Calculated properties

We ran PBEsol on SiGe (Pmna) ((001) biaxial strain, ε = -2%) (remark: doubtful: the gap is so narrow that the bands may be crossed or inverted) and found that its computed direct band gap is 0.517 eV. We ran PBE on TaVN2 (Amm2) (+1.6% biaxial strain in the (001) plane) and found that its density of electronic states g(E) within roughly 0.2 eV on either side of the Fermi level is 0.099 states/eV per atom, its elastic strain energy is 11.13 meV/atom and its average of the two in-plane principal stresses (tension taken as positive) is 11.22 GPa. When NiCu<sub>5</sub> (R-3m) (constrained to the PtCu<sub>5</sub> lattice) is calculated with PBE, the computed band gap is 0.0 eV. When In<sub>2</sub>NP (R3m) is calculated with PBE, the density of electronic states g(E) within roughly 0.2 eV on either side of the Fermi level is 0.124 states/eV per atom.